Computed values

compound & space group & case & functional & remark & result \\
\hline
monoclinic Sr$_{2}$Bi$_{2}$O$_{2}$Te$_{3}$ & C2/m & - & DFT-r2SCAN & doubtful & electron effective mass 0.34 m0 \\
rhombohedral cesium hexafluoroiodate(V) (CsIF$_{6}$) & R$\bar{3}$ & -2% (10$\bar{1}$0) biaxial strain & DFT (LDA) & - & mean atomic volume 15.9 Å^3/atom \\
rhombohedral ordered In$_{0.4}$Al$_{0.6}$As$_{0.8}$Sb$_{0.2}$ & R3m & - & DFT-PBEsol & - & isotropic aggregate V$_{S}$ 2.594 km/s; Debye temperature from elastic constants 289.8 K \\
cubic Ba$_{2}$ErPO$_{6}$ & Fm$\bar{3}$m & - & MACE-MPA-0 (machine-learned potential) & without LO-TO splitting & highest optical phonon frequency at Γ 623 cm^-1 \\
CaPtCu2 & R3m & - & DFT-PBEsol & - & lowest ω$_{opt}$(Γ) (< 0 if imaginary) 76.43 cm^-1 \\
TiCuAl & Imma & - & EAM (force field) & - & mean atomic volume 15.2 Å^3/atom \\
stishovite (SiO2) & P42/mnm & -1% uniaxial strain along [100] & DFT-PBEsol & - & strain energy 0.799 meV atom⁻¹; σ$_{uniaxial}$ (tensile > 0) -3.168 GPa \\
SrPb2O2I2 & C2/m & +3% biaxial strain in the (001) plane & r²SCAN+rVV10 & - & d$_{max}$ from I to its first coordination shell 3.250 Å; lattice strain perpendicular to the (001) planes -2.607 % \\